- Ga6SbAs5 (P3m1): DFT (PBEsol) atomic volume 24 Å3/atom
- AgCuTa₂O₆ (R32), uniaxial [0001] strain of +0.5%: DFT (PBEsol) atomic volume 11 Å3/atom
- alpha-tin monoxide, (001)-plane biaxial strain: +1.5%, cell clamped out of plane: DFT-LDA calculated smallest direct gap 1.916 eV [lab value: unstrained SnO (P4/nmm): smallest direct gap 2.27 eV]
- Ge₄SSe₃ (Pm): DFT-LDA wavenumber of the lowest-lying optical phonon at the Brillouin zone centre (negative if imaginary) 39.72 cm^-1
- CdSn₅O₆ (P4mm): HSE06@PBE calculated smallest direct gap 1.716 eV
- ThCr2Si2-type BaPd2As2 (I4/mmm): PET-MAD-S 1.6 (machine-learned potential) atomic volume 21 Å3/atom
- MnZnO₂ (Pmc2₁), biaxial ε_∥ = -3%, (001) plane: PBE+U net magnetization 1.2 Bohr magnetons per atom
- SrCo3O4 (Pm-3m): DFT (PBE) (remark: without LO-TO splitting) maximum zone-center phonon frequency (no LO-TO splitting) 600 cm^-1
- Mo2ReS6, sheet: BLYP density of states within about 0.2 eV of the Fermi energy 0.431 states/eV per atom
- Sn₅C₃ (Cm): PET-OMat-S (machine-learned potential) heat of formation 0.9 eV atom⁻¹
- HfNbSi₂ (Pmc2₁): DFT (PBE) atomic volume 16 Å3/atom
- BiSbTe3, sheet, +1% biaxial strain in its plane: vdW-DF-cx (remark: doubtful) E_vac − E_VBM 5.3 eV
- MnFe2Ni (P4mm): MEAM (force field) wavenumber of the lowest-lying optical phonon at the Brillouin zone centre (negative if imaginary) 116.3 cm^-1
- anti-CdI2-type tantalum hemicarbide, biaxial ε_∥ = +2%, (0001) plane: MS2 density of states within about 0.2 eV of the Fermi energy 0.242 states/eV per atom, mean carrier speed at the Fermi energy 4.196 10⁵ m/s, E_strain 18.71 meV per atom, mean in-plane normal stress in the tension-positive convention 10.83 GPa
- Sr3CuFe2O6 (P4/mmm), +1.6% biaxial strain in the (001) plane: DFT (r2SCAN) net magnetization 0.6 Bohr magnetons per atom
- CaRe2PAs (P3m1), at 4 GPa: DFT (PBE) atomic volume 19 Å3/atom
- SrPbSn₂O₆ (P4/mmm): optB88-vdW (remark: doubtful) harmonic average of the effective mass of holes over crystal directions 1.422 mₑ
- AgPd₆AuSn₄ (C2/m), biaxial ε_∥ = +1%, (001) plane: PET-OMAD-S (machine-learned potential) E_strain 0.768 meV per atom, mean in-plane normal stress in the tension-positive convention 0.744 GPa
- Mn₃Co₃Ga₂N₂ (Pmmm), biaxial ε_∥ = -3%, (100) plane: DFT (PBEsol) atomic volume 10 Å3/atom
- NbW₃S₇Se (P3m1), uniaxial [112̄0] strain of +1.6%: optB88-vdW density of states within about 0.4 eV of the Fermi energy 0.204 states/eV per atom
- TlKPb₂I₆ (P4/mmm): DFT (PBEsol) heat of formation -0.8 eV atom⁻¹
- GeSi5N8 (Pm), -0.8% biaxial strain in the (001) plane: HSE06@PBE calculated bandgap energy 5.7 eV
- CrAlB₃ (Cm): DFT (PBEsol) (remark: doubtful) density of states within about 0.2 eV of the Fermi energy 0.167 states/eV per atom
- bismuth monotelluride (BiTe) (Fm3̄m), biaxial ε_∥ = +1%, (110) plane: DFT (PBE) wavenumber of the lowest-lying optical phonon at the Brillouin zone centre (negative if imaginary) 84.57 cm^-1
- ScYAl₂N₄ (P2/m): PET-MAD-S 1.6 (machine-learned potential) shear modulus (VRH average) 136.7 GPa, aggregate Young's modulus Y (VRH) 334.8 GPa
- platinum diselenide (PtSe₂), sheet, uniaxial strain of -2.4% in the sheet plane, transverse to the shortest primitive vector: PET-OMat-S (machine-learned potential) E_strain 4.001 meV per atom, σ_2D (uniaxial, tensile positive) -1.322 N/m
- NaHgP (P6₃mc): BLYP atomic volume 28 Å3/atom
- TiAl₂ (Immm), keeping the NiAl₂ lattice: DFT (PBEsol) density of states within about 0.2 eV of the Fermi energy 1.380 states/eV per atom, mean carrier speed at the Fermi energy 2.476 10⁵ m/s
- zinc oxide (ZnO) (R3̄m), keeping the NiO lattice: AM05 shear modulus (VRH average) 112.3 GPa, aggregate Young's modulus Y (VRH) 300.1 GPa, C11 440.5 GPa, C12 221.6 GPa, C13 250.3 GPa, C33 422.9 GPa [lab value: unstrained ZnO (P63mc): shear modulus 44.2 GPa, Young's modulus 129 GPa (approximate, value used for microwire)]
- PHF2 (P212121), -1% biaxial strain in the (001) plane: r2SCAN+D3(BJ) calculated smallest direct gap 3.349 eV
- tetragonal Ruddlesden-Popper Sr₃Hf₂O₇: DFT (PBE) effective mass of electrons 0.52 mₑ
- Mn3RhN (Pm-3m), +2.4% biaxial strain in the (001) plane: DFT (PBEsol) (remark: doubtful) atomic volume 11 Å3/atom